Task: estimate the r2SCAN+rVV10 result for monoclinic C4H3AgN2O (space group P21/c, monoclinic).
Answer: bulk modulus K 34 GPa